Relaxed structures from a DFT study of interstitial N at the Si core of the Frank partial of vacancy type in SiC (P63mc)

They can include metastable forms and reference structures, such as a clean host or a free molecule. Learned potentials proposed many of the starting structures, and made any amorphous part.

The defect in the dipole's cell (C360NSi360, charge +2, net moment 1 μB), relaxed in r2SCAN:
721
Lattice="15.9459 -19.0004 0.0069 16.0182 19.0004 0.1043 0 0 12.3107" pbc="T T T"
Si 21.266 -10.874 0.047
C 15.936 -9.082 0.034
Si 14.18 -8.375 0.027
Si 19.479 -8.429 0.049
C 14.201 -6.494 0.049
C 21.261 -8.981 0.056
Si 24.803 -8.027 0.072
C 19.495 -6.539 0.068
Si 15.987 -5.934 0.063
Si 21.251 -5.851 0.07
C 16.036 -4.061 0.092
C 21.277 -3.986 0.087
C 10.715 -3.711 0.067
Si 17.799 -3.437 0.092
Si 12.556 -3.342 0.095
Si 23.015 -3.288 0.071
C 17.865 -1.563 0.113
Si 16.126 -0.934 0.132
Si 21.305 -0.91 0.088
C 21.16 0.924 0.143
Si 19.456 1.566 0.134
C 8.986 2.869 0.115
C 14.28 3.41 0.145
C 19.459 3.436 0.119
Si 10.734 3.755 0.145
Si 21.21 4.022 0.109
Si 16.016 4.062 0.129
C 10.685 5.608 0.111
Si 7.113 5.753 0.065
C 16.002 5.932 0.109
C 21.257 5.873 0.096
Si 12.455 6.378 0.111
Si 17.76 6.579 0.101
C 7.127 7.66 0.066
C 12.467 8.254 0.094
C 17.766 8.468 0.086
Si 10.659 8.685 0.086
Si 15.991 9.077 0.087
C 10.666 10.567 0.069
C 12.693 -1.514 0.171
Si 10.989 -0.872 0.235
C 16.104 0.931 0.15
Si 14.377 1.552 0.181
C 11.046 0.916 0.28
Si 9.238 1.044 0.39
Si 6.333 0.248 1.225
C 8.004 -3.326 1.403
Si 4.463 -2.31 1.427
C 4.494 -0.357 1.36
Si 0.795 0.316 1.448
C 16.776 -16.762 1.487
C 18.611 -14.202 1.527
C 13.195 -14.093 1.519
Si 15.006 -13.519 1.525
Si 20.4 -13.513 1.55
C 15.028 -11.593 1.548
C 9.724 -11.109 1.528
Si 13.279 -10.836 1.543
C 7.947 -8.388 1.508
Si 11.516 -8.155 1.544
C 6.171 -5.675 1.482
Si 7.976 -5.234 1.464
C 2.639 -2.904 1.458
C 6.345 2.288 1.478
Si 2.656 2.879 1.48
C 20.4 -11.583 1.575
Si 18.605 -10.995 1.564
C 18.602 -9.094 1.581
C 13.266 -8.941 1.558
C 23.933 -8.737 1.604
Si 16.832 -8.461 1.577
Si 22.136 -8.276 1.596
C 16.851 -6.57 1.599
C 22.158 -6.389 1.607
C 11.525 -6.271 1.559
Si 18.618 -5.934 1.606
Si 13.345 -5.839 1.589
Si 23.92 -5.628 1.606
C 18.655 -4.06 1.627
C 13.403 -3.987 1.63
C 23.958 -3.742 1.609
Si 15.189 -3.421 1.636
Si 20.404 -3.399 1.625
Si 9.82 -3.023 1.609
C 29.14 -2.961 1.593
Si 25.696 -2.845 1.604
C 20.472 -1.536 1.644
N 25.669 -1.051 1.603
Si 23.931 -0.83 1.604
C 30.906 -0.325 1.573
Si 27.148 0.097 1.589
C 23.768 0.936 1.606
C 27.239 2.394 1.607
Si 29.12 2.941 1.605
Si 8.032 3.316 1.628
C 22.05 3.369 1.642
Si 23.844 3.798 1.611
C 8.025 5.221 1.616
C 23.912 5.645 1.618
C 18.628 5.942 1.642
Si 25.74 5.989 1.621
Si 9.774 6.103 1.642
Si 15.121 6.538 1.647
Si 20.399 6.527 1.633
C 9.796 7.985 1.627
Si 7.983 8.383 1.606
C 15.123 8.421 1.63
C 20.413 8.403 1.622
Si 23.992 8.723 1.619
Si 13.331 8.939 1.629
Si 18.652 9.082 1.623
C 13.326 10.835 1.613
C 18.645 10.978 1.609
Si 11.52 11.293 1.608
Si 22.205 11.414 1.607
Si 16.863 11.629 1.609
C 11.514 13.204 1.6
C 16.852 13.551 1.595
Si 13.239 14.066 1.597
Si 18.647 14.169 1.586
Si 14.995 16.736 1.579
C 15.278 -1.554 1.676
Si 13.553 -0.917 1.708
Si 18.71 -0.931 1.656
C 13.565 0.925 1.737
C 18.644 0.934 1.678
Si 22.006 1.525 1.65
Si 16.922 1.567 1.689
C 11.673 3.322 1.696
C 16.873 3.443 1.67
Si 13.405 3.993 1.683
Si 18.614 4.07 1.657
C 13.367 5.842 1.654
C 9.939 -1.184 1.806
Si 11.831 1.511 1.795
C 8.767 -0.105 2.056
C 7.307 -0.573 2.574
Si 7.185 -2.526 2.897
Si 3.563 0.308 2.933
Si 15.862 -16.109 3.03
Si 8.851 -7.855 3.046
C 8.839 -5.954 3.021
Si 5.319 -4.952 3.014
C 5.352 -3.003 2.975
C 1.726 -0.329 2.976
C 3.583 2.238 3.008
Si 5.395 2.916 3.028
C 15.901 -14.186 3.059
Si 17.703 -13.559 3.068
Si 12.365 -13.32 3.058
C 17.712 -11.64 3.096
C 12.377 -11.402 3.078
Si 15.935 -10.98 3.09
Si 21.266 -10.874 3.119
Si 10.635 -10.578 3.068
C 15.936 -9.082 3.108
C 21.261 -8.981 3.125
C 10.602 -8.685 3.076
Si 14.18 -8.375 3.103
Si 19.48 -8.428 3.123
Si 24.803 -8.028 3.141
C 14.201 -6.495 3.126
C 19.496 -6.538 3.14
C 24.817 -6.149 3.143
Si 15.988 -5.934 3.14
Si 21.252 -5.85 3.146
Si 10.667 -5.58 3.097
Si 26.548 -5.28 3.148
C 10.715 -3.711 3.145
Si 23.02 -3.291 3.15
C 28.127 -0.367 3.141
Si 29.99 0.325 3.121
C 30.041 2.275 3.137
Si 26.507 3.288 3.146
C 5.379 4.874 3.08
Si 7.113 5.754 3.142
C 7.127 7.66 3.142
C 10.666 10.567 3.148
C 21.307 10.85 3.148
Si 19.541 11.586 3.145
C 14.163 13.481 3.14
C 19.536 13.507 3.128
Si 15.942 14.177 3.133
C 15.922 16.107 3.12
Si 17.741 16.744 3.102
C 16.038 -4.061 3.17
C 21.279 -3.983 3.156
Si 17.801 -3.436 3.171
C 26.551 -3.358 3.155
Si 12.556 -3.343 3.173
Si 28.224 -2.393 3.164
C 17.872 -1.56 3.201
C 23.113 -1.421 3.175
Si 16.131 -0.935 3.216
Si 21.317 -0.909 3.193
C 16.119 0.931 3.243
C 21.198 0.928 3.194
Si 19.482 1.566 3.208
C 8.986 2.87 3.193
C 24.659 3.156 3.194
C 14.284 3.41 3.226
C 19.465 3.435 3.194
Si 10.733 3.755 3.223
Si 21.215 4.018 3.178
Si 16.021 4.06 3.211
C 26.587 5.224 3.156
C 10.685 5.608 3.188
C 16.004 5.932 3.189
C 21.26 5.869 3.171
Si 23.06 6.339 3.158
Si 12.455 6.378 3.189
Si 17.762 6.577 3.181
C 23.072 8.209 3.158
C 12.467 8.254 3.172
C 17.767 8.467 3.165
Si 10.659 8.685 3.164
Si 21.318 8.962 3.159
Si 15.991 9.077 3.166
C 15.98 10.978 3.151
Si 14.183 11.543 3.15
C 12.691 -1.514 3.25
Si 10.988 -0.872 3.314
Si 14.385 1.552 3.267
C 11.044 0.915 3.359
Si 24.259 1.397 3.373
Si 9.236 1.044 3.468
Si 6.332 0.248 4.303
C 4.494 -0.356 4.438
Si 7.976 -5.234 4.541
C 8.004 -3.326 4.481
C 2.639 -2.903 4.537
Si 4.463 -2.31 4.505
Si 0.801 0.318 4.529
C 16.779 -16.759 4.563
C 18.612 -14.2 4.603
C 13.224 -14.054 4.595
Si 15.024 -13.496 4.603
Si 20.401 -13.512 4.626
C 15.037 -11.579 4.627
C 9.729 -11.105 4.606
Si 18.606 -10.994 4.64
Si 13.28 -10.836 4.619
C 13.266 -8.942 4.636
C 7.948 -8.387 4.585
Si 11.516 -8.156 4.621
C 11.525 -6.271 4.636
C 6.171 -5.675 4.559
C 25.332 0.432 4.6
Si 27.261 0.493 4.634
C 6.345 2.289 4.556
Si 2.658 2.88 4.556
C 20.402 -11.582 4.65
C 18.603 -9.094 4.656
C 23.93 -8.738 4.679
Si 16.833 -8.46 4.652
Si 22.124 -8.296 4.673
C 16.853 -6.569 4.675
C 22.131 -6.426 4.683
Si 18.621 -5.934 4.682
Si 13.345 -5.839 4.667
Si 23.88 -5.705 4.685
C 18.661 -4.058 4.703
C 13.403 -3.987 4.708
C 23.868 -3.883 4.685
Si 15.189 -3.422 4.714
Si 20.412 -3.396 4.703
Si 9.82 -3.023 4.687
Si 25.53 -2.988 4.674
C 29.155 -2.968 4.694
C 20.489 -1.53 4.738
Si 24.241 -1.125 4.658
Si 18.729 -0.932 4.743
C 30.917 -0.322 4.657
Si 22.144 1.561 4.656
C 27.366 2.494 4.678
Si 29.19 3.013 4.68
Si 8.031 3.316 4.705
C 22.057 3.4 4.721
Si 23.836 3.847 4.702
Si 18.628 4.065 4.738
C 8.024 5.221 4.693
C 23.916 5.672 4.713
C 13.366 5.842 4.731
C 18.633 5.937 4.722
Si 25.742 5.999 4.692
Si 9.774 6.103 4.719
Si 15.121 6.538 4.725
Si 20.405 6.519 4.714
C 9.796 7.984 4.705
Si 7.983 8.382 4.683
C 15.123 8.422 4.708
C 20.415 8.398 4.7
Si 23.991 8.725 4.698
Si 13.33 8.939 4.707
Si 18.653 9.081 4.701
C 13.326 10.836 4.692
C 18.646 10.977 4.687
Si 11.519 11.293 4.688
Si 22.205 11.415 4.684
Si 16.863 11.629 4.687
C 11.514 13.206 4.683
C 16.852 13.551 4.674
Si 13.242 14.064 4.684
Si 18.647 14.17 4.664
Si 15.003 16.738 4.665
C 15.277 -1.556 4.754
Si 13.553 -0.918 4.786
C 13.564 0.924 4.815
C 18.707 0.935 4.772
Si 16.959 1.566 4.777
C 11.673 3.321 4.774
C 16.887 3.441 4.75
Si 13.406 3.993 4.76
C 9.937 -1.184 4.884
Si 11.831 1.51 4.872
C 8.765 -0.106 5.133
C 7.307 -0.574 5.651
Si 7.185 -2.526 5.975
Si 3.563 0.309 6.012
C 14.045 -16.701 6.112
Si 15.876 -16.1 6.11
C 15.91 -14.177 6.137
Si 17.709 -13.554 6.146
Si 12.376 -13.315 6.138
Si 10.634 -10.575 6.147
Si 8.851 -7.853 6.123
C 8.839 -5.953 6.099
Si 5.319 -4.951 6.091
C 5.353 -3.003 6.052
C 1.727 -0.328 6.056
C 3.583 2.239 6.086
Si 5.395 2.917 6.106
C 17.717 -11.637 6.173
C 12.374 -11.402 6.157
Si 15.941 -10.973 6.169
Si 21.264 -10.879 6.199
C 15.939 -9.077 6.186
C 21.257 -8.99 6.206
C 10.602 -8.684 6.154
Si 14.181 -8.374 6.18
Si 19.478 -8.431 6.202
Si 24.804 -8.038 6.223
C 14.202 -6.494 6.203
C 19.491 -6.541 6.22
C 24.811 -6.165 6.224
Si 15.99 -5.934 6.217
Si 21.247 -5.859 6.224
Si 10.667 -5.58 6.175
Si 26.536 -5.274 6.224
C 16.04 -4.062 6.246
C 21.271 -3.987 6.237
C 10.714 -3.711 6.222
Si 17.804 -3.437 6.247
Si 23.014 -3.317 6.224
C 26.513 -3.337 6.221
Si 28.19 -2.355 6.215
C 23.193 -1.407 6.219
C 28.103 -0.285 6.193
Si 29.992 0.345 6.197
Si 24.786 1.247 6.16
C 24.639 3.048 6.228
Si 26.569 3.309 6.226
C 5.379 4.875 6.158
C 26.577 5.222 6.235
Si 7.113 5.753 6.22
Si 23.061 6.351 6.244
C 7.127 7.659 6.219
C 23.072 8.217 6.239
C 12.467 8.253 6.249
C 17.766 8.466 6.242
Si 10.66 8.682 6.242
Si 21.317 8.965 6.237
Si 15.991 9.077 6.243
C 10.667 10.563 6.226
C 21.307 10.852 6.225
C 15.98 10.977 6.229
Si 14.183 11.543 6.229
Si 19.542 11.587 6.223
C 14.164 13.48 6.221
C 19.537 13.507 6.206
Si 15.944 14.178 6.213
C 15.925 16.108 6.202
Si 17.742 16.746 6.182
Si 12.555 -3.343 6.25
C 17.874 -1.562 6.275
C 12.689 -1.515 6.327
Si 16.133 -0.937 6.291
Si 21.395 -0.902 6.259
C 16.125 0.928 6.312
C 21.407 0.942 6.299
Si 14.389 1.551 6.34
Si 19.591 1.568 6.295
C 8.985 2.87 6.27
C 14.287 3.409 6.301
C 19.487 3.43 6.278
Si 10.732 3.755 6.3
Si 21.232 4.007 6.273
Si 16.024 4.06 6.286
C 10.684 5.608 6.266
C 16.004 5.931 6.265
C 21.267 5.864 6.256
Si 12.455 6.377 6.266
Si 17.762 6.577 6.257
Si 10.986 -0.873 6.391
C 11.042 0.915 6.435
Si 9.235 1.044 6.545
Si 6.332 0.249 7.381
C 4.494 -0.356 7.517
C 16.782 -16.756 7.644
C 6.171 -5.674 7.637
Si 7.976 -5.234 7.619
C 8.004 -3.326 7.559
C 2.642 -2.903 7.614
Si 4.465 -2.31 7.583
Si 0.797 0.321 7.608
C 6.344 2.289 7.634
Si 2.66 2.881 7.636
C 18.614 -14.199 7.682
C 13.229 -14.046 7.674
Si 15.03 -13.491 7.68
Si 20.401 -13.513 7.705
C 15.04 -11.575 7.703
C 20.402 -11.585 7.73
C 9.727 -11.105 7.684
Si 18.607 -10.994 7.719
Si 13.283 -10.832 7.699
C 18.602 -9.094 7.736
C 13.267 -8.939 7.712
Si 16.833 -8.459 7.732
C 7.949 -8.383 7.663
Si 11.517 -8.154 7.699
C 11.525 -6.27 7.714
Si 13.346 -5.839 7.744
C 30.906 -0.314 7.737
C 25.35 0.427 7.698
Si 27.266 0.508 7.739
Si 18.649 14.17 7.742
Si 14.991 16.745 7.737
C 23.928 -8.743 7.76
Si 22.122 -8.301 7.751
C 16.853 -6.568 7.754
C 22.127 -6.43 7.762
Si 18.619 -5.934 7.761
Si 23.876 -5.709 7.763
C 18.661 -4.057 7.781
C 13.404 -3.987 7.785
C 23.859 -3.885 7.766
Si 15.189 -3.423 7.79
Si 20.411 -3.393 7.778
Si 9.82 -3.023 7.765
Si 25.52 -2.987 7.765
C 29.13 -2.946 7.754
C 15.275 -1.557 7.827
C 20.511 -1.524 7.794
Si 24.248 -1.122 7.756
Si 18.742 -0.933 7.807
C 18.724 0.933 7.822
Si 16.968 1.565 7.835
C 27.373 2.51 7.763
Si 29.198 3.023 7.762
Si 8.031 3.316 7.783
C 11.673 3.321 7.85
C 16.887 3.44 7.823
C 22.073 3.371 7.822
Si 23.852 3.807 7.79
Si 13.405 3.993 7.836
Si 18.627 4.063 7.813
C 8.024 5.221 7.771
C 23.923 5.647 7.768
C 13.366 5.841 7.808
C 18.631 5.937 7.796
Si 25.743 6 7.784
Si 9.774 6.102 7.797
Si 15.12 6.538 7.801
Si 20.401 6.524 7.787
C 9.796 7.983 7.782
Si 7.982 8.379 7.762
C 15.122 8.422 7.785
C 20.412 8.401 7.775
Si 23.992 8.731 7.775
Si 13.329 8.939 7.784
Si 18.652 9.082 7.777
C 13.323 10.836 7.769
C 18.646 10.978 7.764
Si 11.516 11.295 7.764
Si 22.205 11.417 7.762
Si 16.864 11.629 7.764
C 11.507 13.213 7.758
C 16.855 13.55 7.751
Si 13.233 14.074 7.755
Si 13.551 -0.918 7.861
C 13.563 0.924 7.886
Si 11.83 1.51 7.947
C 9.937 -1.184 7.962
Si 22.189 1.531 7.958
C 8.765 -0.106 8.211
C 7.307 -0.574 8.729
C 5.353 -3.003 9.13
Si 7.185 -2.526 9.053
C 1.726 -0.328 9.133
Si 3.563 0.309 9.089
Si 24.472 1.277 9.134
C 14.039 -16.701 9.193
Si 15.872 -16.101 9.19
C 15.908 -14.177 9.215
Si 17.708 -13.555 9.225
Si 12.377 -13.306 9.219
C 12.38 -11.394 9.235
Si 15.94 -10.973 9.248
Si 10.636 -10.575 9.227
C 10.602 -8.683 9.232
Si 8.851 -7.853 9.202
C 8.839 -5.953 9.177
Si 5.319 -4.951 9.169
C 3.583 2.239 9.166
Si 5.395 2.917 9.185
C 5.379 4.875 9.237
C 17.716 -11.637 9.252
Si 21.264 -10.879 9.279
C 15.938 -9.078 9.266
C 21.257 -8.991 9.286
Si 14.18 -8.374 9.259
Si 19.477 -8.431 9.281
Si 24.803 -8.038 9.302
C 14.201 -6.494 9.281
C 19.49 -6.542 9.299
C 24.81 -6.165 9.302
Si 15.989 -5.934 9.296
Si 21.245 -5.859 9.302
Si 10.667 -5.58 9.253
Si 26.534 -5.273 9.304
C 16.039 -4.062 9.324
C 21.265 -3.988 9.315
C 10.715 -3.711 9.3
Si 17.803 -3.437 9.323
Si 12.556 -3.343 9.328
Si 23.005 -3.311 9.306
C 26.509 -3.338 9.305
Si 28.181 -2.353 9.29
C 17.872 -1.562 9.339
C 23.169 -1.403 9.303
Si 21.359 -0.906 9.349
C 28.076 -0.285 9.288
Si 29.977 0.347 9.282
C 8.985 2.87 9.347
C 24.687 3.099 9.3
Si 26.54 3.319 9.313
Si 21.215 4.02 9.346
C 26.595 5.238 9.315
C 10.684 5.608 9.343
Si 7.113 5.753 9.299
C 16.003 5.931 9.341
C 21.26 5.872 9.324
Si 23.059 6.348 9.308
Si 12.455 6.377 9.343
Si 17.761 6.577 9.332
C 7.127 7.659 9.299
C 23.072 8.215 9.309
C 12.467 8.252 9.327
C 17.766 8.467 9.319
Si 10.66 8.682 9.319
Si 21.317 8.965 9.312
Si 15.991 9.077 9.32
C 10.667 10.562 9.303
C 21.307 10.852 9.302
C 15.98 10.977 9.306
Si 14.183 11.543 9.303
Si 19.542 11.587 9.3
C 14.164 13.48 9.289
C 19.537 13.507 9.283
Si 15.943 14.178 9.286
C 15.924 16.108 9.271
Si 17.741 16.745 9.256
C 12.69 -1.515 9.403
Si 16.131 -0.936 9.36
C 16.121 0.93 9.373
C 21.251 0.925 9.429
Si 14.386 1.551 9.408
Si 19.516 1.562 9.385
C 14.284 3.409 9.376
C 19.469 3.432 9.354
Si 10.733 3.755 9.378
Si 16.021 4.06 9.36
Si 10.987 -0.872 9.468
C 11.043 0.915 9.511
Si 9.235 1.044 9.622
Si 6.332 0.248 10.459
C 8.004 -3.326 10.636
C 4.494 -0.356 10.594
C 16.776 -16.759 10.723
C 7.948 -8.387 10.741
C 6.171 -5.675 10.715
Si 7.976 -5.234 10.697
C 2.639 -2.904 10.691
Si 4.464 -2.31 10.66
Si 0.794 0.318 10.684
C 6.345 2.289 10.712
Si 2.656 2.88 10.715
C 18.611 -14.2 10.761
C 13.223 -14.054 10.752
Si 15.022 -13.497 10.759
Si 20.4 -13.513 10.785
C 15.037 -11.579 10.781
C 20.401 -11.583 10.81
C 9.729 -11.104 10.762
Si 18.605 -10.995 10.799
Si 13.282 -10.833 10.779
C 18.602 -9.094 10.815
C 13.266 -8.94 10.792
C 23.929 -8.738 10.84
Si 16.832 -8.461 10.812
Si 22.123 -8.296 10.829
Si 11.517 -8.155 10.778
C 16.851 -6.57 10.833
C 22.129 -6.426 10.84
C 11.525 -6.271 10.792
Si 18.618 -5.936 10.841
Si 13.345 -5.839 10.822
Si 23.877 -5.701 10.839
C 23.861 -3.88 10.844
Si 9.821 -3.023 10.843
C 29.149 -2.966 10.81
Si 24.222 -1.107 10.849
C 30.905 -0.322 10.81
C 25.222 0.475 10.78
Si 27.173 0.515 10.821
C 27.352 2.499 10.841
Si 29.176 3.011 10.841
Si 23.841 3.842 10.826
C 8.025 5.22 10.85
C 23.915 5.673 10.835
Si 7.983 8.382 10.84
C 13.325 10.835 10.845
C 18.645 10.978 10.842
Si 11.519 11.293 10.839
Si 22.205 11.415 10.84
Si 16.863 11.629 10.842
C 11.513 13.205 10.829
C 16.852 13.551 10.827
Si 13.24 14.065 10.823
Si 18.648 14.17 10.819
Si 14.997 16.738 10.807
C 18.655 -4.062 10.861
C 13.404 -3.987 10.862
Si 15.189 -3.422 10.867
Si 20.405 -3.403 10.86
Si 25.517 -2.975 10.851
C 15.277 -1.555 10.902
C 20.469 -1.543 10.864
Si 13.553 -0.917 10.937
Si 18.712 -0.933 10.881
C 18.653 0.932 10.902
Si 16.928 1.567 10.914
Si 8.032 3.316 10.861
C 11.672 3.322 10.927
C 16.875 3.442 10.901
C 22.048 3.407 10.88
Si 13.404 3.993 10.913
Si 18.616 4.069 10.889
C 13.366 5.842 10.885
C 18.628 5.941 10.873
Si 25.745 5.998 10.859
Si 9.774 6.103 10.875
Si 15.12 6.538 10.878
Si 20.4 6.525 10.865
C 9.796 7.984 10.86
C 15.123 8.421 10.862
C 20.413 8.402 10.853
Si 23.992 8.724 10.852
Si 13.33 8.939 10.862
Si 18.652 9.082 10.855
C 9.939 -1.184 11.04
C 13.564 0.925 10.961
Si 11.831 1.51 11.023
Si 22.077 1.564 10.991
C 8.766 -0.105 11.289
C 7.308 -0.573 11.807
Si 7.185 -2.526 12.131
Si 24.222 1.394 12.103
Si 5.319 -4.952 12.247
C 5.353 -3.003 12.208
C 1.725 -0.33 12.209
Si 3.562 0.308 12.166
C 3.582 2.238 12.243
Si 15.858 -16.11 12.27
C 15.9 -14.187 12.293
Si 17.702 -13.559 12.304
Si 12.363 -13.322 12.296
C 17.712 -11.641 12.33
C 12.377 -11.402 12.313
Si 15.935 -10.98 12.327
Si 10.635 -10.578 12.305
C 10.602 -8.685 12.31
Si 8.851 -7.855 12.279
C 8.839 -5.954 12.255
Si 10.667 -5.58 12.33
Si 28.211 -2.387 12.335
C 28.085 -0.359 12.325
Si 29.968 0.328 12.35
Si 5.395 2.916 12.262
C 24.652 3.148 12.339
C 5.379 4.874 12.315
C 15.921 16.107 12.349
Si 17.74 16.744 12.334
C 24.816 -6.149 12.38
Si 26.546 -5.278 12.375
C 26.545 -3.359 12.363
C 23.103 -1.421 12.356
C 30.035 2.276 12.373
Si 26.497 3.282 12.379
C 26.584 5.221 12.395
Si 23.06 6.339 12.391
C 23.072 8.21 12.391
Si 21.318 8.963 12.391
C 21.307 10.851 12.38
C 15.98 10.978 12.384
Si 14.182 11.543 12.381
Si 19.541 11.587 12.378
C 14.163 13.481 12.368
C 19.536 13.507 12.361
Si 15.942 14.177 12.364
